Computed values

BaLaZr₂O₆ (P4/mmm, No. 123) was studied in vdW-DF-cx, where its theoretical electronic band gap equals 0.0 eV.

Within HSE06 hybrid DFT, ScTiAu2 (Pmma) (remark: doubtful: the cell isn't fully relaxed) is found to have a total magnetic moment per atom of 0.4 μB per atom.